monoclinic Cr₃O₁₂RbTl₂ (C2/m); HSE06; calculated band gap 2.83 eV
Li3PS4 (Pna21); r2SCAN; calculated band gap 3.23 eV
chalcopyrite-type CuFeSe₂; HSE06; calculated band gap 1.41 eV
orthorhombic BiI₂S₂Sb (Pmc2₁); HSE06; calculated band gap 2.30 eV
tetragonal Cl₄Cs₂H₂Si (I4/mmm), start: r²SCAN; GW (G0W0 from r2SCAN); calculated band gap 7.47 eV
monoclinic AgO₃P (P2₁/c), spin-restricted; r2SCAN+rVV10; calculated band gap 2.54 eV
monoclinic Hg₃O₁₀SeTe₂ (P2₁); G0W0 with spin-orbit coupling; calculated band gap 3.90 eV
BiInTeSe2 (R3m); r2SCAN; calculated band gap 0.92 eV
tetragonal La₂N₆SrTa₂ (I4/mmm); HSE06; calculated band gap 0.84 eV
cubic ordered TlI₀.₅Br₀.₅ (Fm-3m); HSE06+D3; calculated band gap 2.13 eV
monoclinic CaN₂Si (Cc); HSE06; calculated band gap 5.07 eV; vs observed: CaN2Si (orthorhombic, Pbca): optical gap 4.16 eV (powder, diffuse reflection spectrum)
tetragonal Mg₄PS₄Sc (P4₂/m); HSE06; calculated band gap 1.47 eV
monoclinic F₂H₄Mg₃ (C2/m); HSE06; calculated band gap 5.92 eV
rhombohedral O₃PbPo (R3c); r2SCAN; calculated band gap 3.02 eV
tetragonal O₄PtZn₂ (P4₁22); HSE06; calculated band gap 3.54 eV
NaLiAs2Te4 (R-3m); HSE06; calculated band gap 1.23 eV
tetragonal C₂K₅N₇ (I4/mmm); HSE06; calculated band gap 3.89 eV
trigonal In₂S₃ (P-3m1); HSE06; calculated band gap 1.54 eV; vs observed: In2S3 (I41/amd): band gap 2.1 eV
tetragonal B₂RaS₄ (I422); HSE06; calculated band gap 3.56 eV
rhombohedral GeSbTe₃ (R-3); HSE06; calculated band gap 0.58 eV
hexagonal GaO₃Rh (P6₃/mmc); DD-r2SCANH with spin-orbit coupling; calculated band gap 3.62 eV
trigonal H₂Sr₂Te (P-3m1); r2SCAN; calculated band gap 1.95 eV
monoclinic Ag₂Te₄ThTl₂ (C2/m); HSE06; calculated band gap 1.34 eV
tetragonal Ag₂CuSe₄Ta (P-42m); PBE; calculated band gap 1.49 eV